Calculations on an O atom (neighbours Ga at 1.79 Å (which has 4 O), Zn at 1.91 Å (4 O), Zn at 1.96 Å (4 O)) in amorphous InGaZnO4 of low density (5.24 g/cm³) (defect-free, quenched sample 1, 1 eV broadening, energy scale calibrated to ZnO's measured peak) with LAK with a full core hole on r2SCAN geometries (remark: not checked against measurements; a learned potential made the glass) yield an O K-edge absorption cross section at the 1st of 2 peaks of 0.96 Mb and an O K-edge XAS peak cross-section (peak 2 of 2) of 1.06 Mb.